Simulation summary

baddeleyite-type HfO$_{2}$, Hf-site Os (Os$_{Hf}$), charge -3, spin 1/2, about C1 symmetry, nucleus: Os with 4 O at 1.97 to 2.09 Å and 1 Hf at 2.62 Å, part of the defect and with the most spin by DD-PBE0 on HSE06 geometries (remark: this charge is never the stable one) -> site spin magnetisation (Voronoi-cell integration) 0.887 electrons